First-principles data

actinium dihydride (AcH₂) (space group Fm-3m, #225)
functional: AM05
DOS near EF (about ±0.4 eV): 0.296 states/eV per atom

Ta₃NbAs₃P (space group C2, #5)
functional: PET-MAD-S 1.6 (machine-learned potential)
bulk modulus B: 163 GPa